r2SCAN+rVV10 on rescaled r2SCAN geometries predicts that Cl trapped at a vacancy of C in WC [P-6m2] (remark: not checked against measurements; the small cell strains the interstitial, raising its energy) has a log10 of the vacancy-to-host-atom ratio at which half of the chlorine is trapped at 100 °C of -107.0, a log10 of the vacancy-to-host-atom ratio at which half of the chlorine is trapped at 400 °C of -59.0 and a log10 of the vacancy-to-host-atom ratio at which half of the chlorine is trapped at 800 °C of -36.8.

r2SCAN+rVV10 on rescaled r2SCAN geometries predicts that Cl bound to the Si vacancy in hexagonal tantalum disilicide [P6_222] (remark: not checked against measurements) has a log10 of the vacancy-to-host-atom ratio at which half of the chlorine is trapped at 100 °C of -79.7, a log10 of the vacancy-to-host-atom ratio at which half of the chlorine is trapped at 400 °C of -44.2 and a log10 of the vacancy-to-host-atom ratio at which half of the chlorine is trapped at 800 °C of -27.7.